DFT results

Task: estimate the revPBE result for nickel(II) stannate (space group R3c, rhombohedral).
Answer: net moment 0.00 μB/atom

Q: What does r2SCAN meta-GGA give for SrCaW2O8 (space group I-4, tetragonal) (at p = 15 GPa)?
A: The volume is 12.0 Å³/atom.